Al4AuCu3Sr2 [No. 115] by r²SCAN -> Im ε_inter at ħω = 3 eV 4.6, Im ε_inter at ħω = 5 eV 4.8
Al2Tc2LaB [No. 123] by r²SCAN -> Im ε_inter at ħω = 0.5 eV 43, Im ε_inter at ħω = 0.75 eV 35, Im ε_inter at ħω = 1 eV 36, Im ε_inter at ħω = 1.25 eV 29, Im ε_inter at ħω = 1.5 eV 24, Im ε_inter at ħω = 2 eV 13
Sr2MgIr4Ge3 [P-4m2] by r²SCAN -> Im ε_inter at ħω = 3 eV 11, Im ε_inter at ħω = 5 eV 5.0
ordered Sr0.5Ca0.5In0.5Ga0.5 [No. 216] by r²SCAN -> Im ε_inter at ħω = 0.5 eV 29, Im ε_inter at ħω = 0.75 eV 17, Im ε_inter at ħω = 1 eV 14, Im ε_inter at ħω = 1.25 eV 19, Im ε_inter at ħω = 1.5 eV 17, Im ε_inter at ħω = 2 eV 8.3
Ca4SrBa [No. 216] by r²SCAN -> Im ε_inter at ħω = 0.5 eV 49, Im ε_inter at ħω = 0.75 eV 67, Im ε_inter at ħω = 1 eV 37, Im ε_inter at ħω = 1.25 eV 19, Im ε_inter at ħω = 1.5 eV 13, Im ε_inter at ħω = 2 eV 5.8
Tb3Al [Pm-3m] by r²SCAN -> Im ε_inter at ħω = 0.5 eV 25, Im ε_inter at ħω = 0.75 eV 18, Im ε_inter at ħω = 1 eV 33, Im ε_inter at ħω = 1.25 eV 36, Im ε_inter at ħω = 1.5 eV 39, Im ε_inter at ħω = 2 eV 19
ZnCu3La4 [No. 25] by r²SCAN -> Im ε_inter at ħω = 3 eV 9.1, Im ε_inter at ħω = 5 eV 5.1
ZnPt3Y3 [No. 63] by r²SCAN -> Im ε_inter at ħω = 3 eV 8.1, Im ε_inter at ħω = 5 eV 7.7
MgCo2Ga [P4/mmm] by r²SCAN -> Im ε_inter at ħω = 3 eV 11, Im ε_inter at ħω = 5 eV 9.7
Al2Pt9W [No. 123] by r²SCAN -> Im ε_inter at ħω = 3 eV 22, Im ε_inter at ħω = 5 eV 6.9
RhCoAs [No. 216] by r²SCAN -> Im ε_inter at ħω = 0.5 eV 43, Im ε_inter at ħω = 0.75 eV 22, Im ε_inter at ħω = 1 eV 22, Im ε_inter at ħω = 1.25 eV 27, Im ε_inter at ħω = 1.5 eV 30, Im ε_inter at ħω = 2 eV 23
Zr4InS8 [No. 166] by r2SCAN+rVV10 -> Im ε_inter at ħω = 0.5 eV 10, Im ε_inter at ħω = 0.75 eV 3.6, Im ε_inter at ħω = 1 eV 2.7, Im ε_inter at ħω = 1.25 eV 3.1, Im ε_inter at ħω = 1.5 eV 3.3, Im ε_inter at ħω = 2 eV 3.3